First-principles data

Within rev-vdW-DF2//r2SCAN+rVV10, the reaction Si3H8(g) → Si2H5* + SiH3* (dissociative adsorption) at the two atoms of one dimer (bare Si and bare Si) on otherwise Cl-covered Si(001)-2×1 (2.36 nm² cell) (remark: not checked against measurements) is found to have a binding energy of the reactant to the surface (negative if bound) of -0.78 eV and a ΔE_rxn (separated reactants → product) of -2.59 eV.